{"compound": "GaAs", "system": "As vacancy, charge +3", "method": "HSE", "remark": "a lower structure may have been missed; this charge state may not be the stable one", "distance from the vacant site to Ga (the 4 nearest Ga) [Å]": 2.98}
{"compound": "Si₀.₅Ge₀.₅(100)-(2×1):H (one H per dimer atom)", "system": "etch step (*Ge)2(*GeH)SiF + HF(g) → (*Ge)(*GeH)SiF2 + *GeH (HF breaking the Si-Ge back bond), at the Si that starts bonded to F at 1.61, Ge at 2.38, Ge at 2.39 and Ge at 2.45 Å, whose 2.39 Å bond breaks, 1.22 nm² cell", "method": "r²SCAN+rVV10", "remark": "one random arrangement of the alloy", "length of the new Si-F bond in the product [Å]": 1.60, "length of the new Ge-H bond in the product [Å]": 1.54}
{"compound": "three-step thermal ALD of CoSi on cobalt/silicon-terminated CoSi(100) with Co(acac)3, SiH₄ and H₂ pulsed in that order", "system": "doses: 10 Pa for 2 s then 100 Pa for 10 s then 100 Pa for 10 s, with 5 s purges, acac: acetylacetonate", "method": "a mean-field microkinetic model on r²SCAN+rVV10//rev-vdW-DF2 (worse than guessing on published processes)", "remark": "this model missed its lab check; the model has no sink for the precursor's carbon, so any that stays limits growth; the slab's lower magnetic state isn't used; no growth of CoSi, with solid SiO2 favoured; that may be false, as this functional puts deposition too far uphill", "net Co growth per cycle (100 °C) [atoms/nm²]": 0.00, "net Si growth per cycle (100 °C) [atoms/nm²]": 0.00}
{"compound": "NiSi", "space_group": "Pnma, orthorhombic", "system": "vacancy-mediated migration of Ag, on Si's site, paired with a vacancy of Si, axes b < a < c", "method": "r²SCAN", "remark": "not checked against measurements", "solute-vacancy binding energy (positive if they attract) [eV]": -0.08}
{"compound": "InO(OH)(g) dissociating to InO(g) and OH(g)", "method": "ωB97M-V//ωB97X-D3(BJ)", "remark": "not checked against measurements", "bond dissociation energy at 0 K [eV]": 2.87}
{"compound": "amorphous In-Ga-Zn-O (In:Ga:Zn = 2:1:1)", "system": "Zn atom (bonded to 5 O at 1.95 to 2.44 Å), defect-free, quenched sample 2", "method": "r²SCAN with semicore states", "remark": "such values missed their lab check; a learned potential made the glass; the sign means little, as η is near 1", "quadrupole coupling C_Q of ⁶⁷Zn [MHz]": 27.6}
{"compound": "orthorhombic Pca2_1 ZrO₂ with Ga and Sc on 6.25% and 6.25% of the cation sites and compensating V_O on 3.12% of the O sites", "system": "stress-free, one quasi-random Zr28Ga2Sc2O62 cell, uniform polarization reversal through the tetragonal structure", "method": "HSE06 on r²SCAN+rVV10 geometries", "remark": "not checked against measurements; the polar phase is strongly distorted; the tetragonal structure is distorted; the reversed state isn't stable", "barrier to reach the tetragonal phase [meV per formula unit]": 2.5}
{"compound": "c-BN", "system": "Zn dopant on a B site, q = -1, defect density 1×10²⁰ cm⁻³, RTA at 300 K, without phonon-carrier scattering", "method": "r²SCAN + T-matrix and Boltzmann transport", "remark": "this method missed its lab check on dopants that give free carriers; the defect's scattering is probably a little low", "phonon frequency (below which 50% of the heat is carried) [THz]": 11, "phonon mean free path (below which 50% of the heat is carried) [nm]": 90}
{"compound": "H₂* dissociation to 2 H* on Rh(111) pre-covered with 11.9 O atoms/nm²", "system": "1.01 nm² cell", "method": "RPBE//rev-vdW-DF2", "remark": "not checked against measurements", "reaction energy (each species adsorbed separately) [eV]": -0.20}
{"compound": "scission of surface-bound CH₃CH into surface-bound CH₃ and CH on Ru(0001)", "method": "optB88-vdW//rev-vdW-DF2", "remark": "not checked against measurements", "reaction energy (each species adsorbed separately) [eV]": -0.43}
{"compound": "monoclinic ZrO₂", "system": "S substitutional on O (S_O), on the O site with 3 Zr neighbours at a mean 2.09 Å, net spin 1 μB at charge +1 and 0 μB at charge 0", "method": "DD-r²SCAN", "remark": "it has rearranged away from the named sites; one charge is never the lowest (negative U); such values missed their lab check", "emission width at 0 K (electron capture at charge +1) [eV]": 0.63}
{"compound": "B_Mo defect 3.1 Å beneath the Si-terminated surface of tetragonal MoSi₂(112)", "system": "B relaxes off the site", "method": "BEEF-vdW on rescaled rev-vdW-DF2 geometries", "remark": "the same calculation in rev-vdW-DF2 missed its lab check on pure metals; a host atom moved far off its site; metastable, as the impurity lies lower away from the site; reference state: metastable, as the impurity lies lower away from the site", "segregation energy (from the like site 5.0 Å deep, negative if this site is favored) [eV]": -1.47}
{"compound": "a-Si₃N₄ surface bearing 4.3 NH₂ groups and 4.3 NH groups per nm²", "system": "reaction [C5H7O2]* + Mo(NtBu)2(NMe2)2 → NMe2* + [C5H7O2]Mo(NtBu)2(NMe2) (Mo(NtBu)2(NMe2)2 = bis(tert-butylimido)bis(dimethylamido)molybdenum) at a full inhibitor layer of acetylacetone (enol) (bound by Hacac + NH2* → C5H7O2* + NH3; 3.4 per nm²), less one molecule per cell,, 1.16 nm² cell, gas at 10 Pa", "method": "transition-state theory on ωB97M-V//r²SCAN+rVV10", "remark": "not checked against measurements; crowded by its periodic images; from a constrained structure, not a true saddle; its edge-sharing tetrahedra may be unusually reactive; one patch of a glass that a learned potential made; the slab has a lower form; with estimated vibrations", "log10 of the rate constant of the reaction from the adsorbed state in s⁻¹ (250 °C)": -32.3}
{"compound": "polar orthorhombic Hf₀.₅Zr₀.₅O₂ (space group 29) with a cation-site Ti fraction of 12.5%", "system": "stress-free, one quasi-random Hf14Zr14Ti4O64 cell, single domain, axis 1 the long one and 3 along the polarization as counted from fluorite", "method": "DFT-LDA", "remark": "not checked against measurements; functionals disagree widely", "piezoelectric constant d33,f of a clamped film (along c) [pm/V]": -4.92}
{"compound": "alpha-quartz SiO₂", "space_group": "P3₂21, trigonal", "system": "As-vacancy pair (As_Si–V_O), in its lowest form at each charge", "method": "HSE", "remark": "not checked against measurements", "lowest principal value of the elastic dipole (positive if it expands the crystal) (charge -1, Fermi level at the valence band top) [eV]": -3.7, "middle principal value of the elastic dipole (positive if it expands the crystal) (charge -1, Fermi level at the valence band top) [eV]": 1.2, "highest principal value of the elastic dipole (positive if it expands the crystal) (charge -1, Fermi level at the valence band top) [eV]": 5.6}
{"compound": "Cu", "space_group": "Fm-3m", "system": "Be on Cu's site at the coherent twin boundary on (111)", "method": "RPBE on r²SCAN geometries", "remark": "not checked against measurements", "segregation energy (on the site nearest the fault plane, negative if bound) [eV]": -0.025}
{"compound": "Pd₂In₃", "space_group": "P-3m1, trigonal", "system": "(0001) top surface, current in that plane and perpendicular to [11-20], single crystal with fully diffuse surfaces", "method": "r²SCAN + a Boltzmann size-effect model", "remark": "not checked against measurements; its bulk resistivity comes from a calculation that missed its lab check", "thin-film resistivity at 295 K (5 nm thick) [μΩ cm]": 17.4, "thin-film resistivity at 295 K (10 nm thick) [μΩ cm]": 12.6, "thin-film resistivity at 295 K (20 nm thick) [μΩ cm]": 10.0}
{"compound": "Mo(110) (clean surface)", "system": "surface Mo atom (bonded to 10 Mo, and to C and Ga of the adsorbate; 0.1 Å above the adsorbate-free surface's top heavy atom; one of 2 alike) beside the adsorbed product of the step GaMe3 → GaMe2* + Me*, coverage 0.89 per nm²", "method": "r²SCAN+rVV10", "remark": "the product may have lower forms", "shortest bond length Mo-Mo [Å]": 2.68, "longest bond length Mo-Mo [Å]": 3.17, "bond length Mo-C (to the adsorbate) [Å]": 2.31, "bond length Mo-Ga (to the adsorbate) [Å]": 3.13}
{"compound": "GaN", "space_group": "P6₃mc, hexagonal", "system": "wurtzite structure, in tension along [2-1-10], other stresses relaxed", "method": "r²SCAN", "shortest Ga-N distance (among the unstrained crystal's neighbours, at the highest stress) [Å]": 1.94, "longest Ga-N distance (among the unstrained crystal's neighbours, at the highest stress) [Å]": 2.16}
{"compound": "amorphous In-Ga-Zn-O (In:Ga:Zn = 1:3:2)", "system": "13 O atoms (those within 4 Å of the defect) at an O vacancy (charge +2; the missing O was bonded to 2 In, 1 Ga and 1 Zn; nearest metals In at 2.1 Å, Ga at 2.2 Å, Zn at 2.5 Å, Zn at 3.6 Å and In at 3.6 Å)", "method": "r²SCAN", "remark": "not checked against measurements; a learned potential made the glass; without the cell's charged background, about 0.2 eV higher per unit of positive charge", "mean initial-state O 1s binding-energy shift (relative to the same atoms without the defect) [eV]": 0.23}
{"compound": "gaseous Ru(PF3)4", "method": "ωB97M-V//PBE0-D3(BJ)", "ground-state spin multiplicity": 1}
{"compound": "gas-phase ion-pair formation e⁻ + ZnEtPh → ZnPh⁻ + C2H5⁺ + e⁻", "method": "PBE0-D3(BJ)//ωB97X-D3(BJ)", "remark": "not checked against measurements", "thermochemical threshold energy at 0 K [eV]": 9.81}
{"compound": "Ta₂N", "space_group": "P-31m, trigonal", "system": "Cu solute, rich limits set by the pure elements or spontaneous vacancies, ignoring other compounds", "method": "RPBE on r²SCAN geometries", "remark": "the same calculation in r2SCAN missed its lab check", "equilibrium activation energy of diffusion by Ta vacancies, from its most stable site (Ta-rich) [eV]": 5.28, "equilibrium activation energy of diffusion by Ta vacancies, from its most stable site (N-rich) [eV]": 4.10}
{"compound": "clean AlN (10-10)", "system": "reaction GaCl(g) → GaCl* (adsorption of a growth species), 1.23 nm² cell", "method": "RPBE//r²SCAN+rVV10", "remark": "not checked against measurements", "adsorption energy (negative if bound) [eV]": -1.76}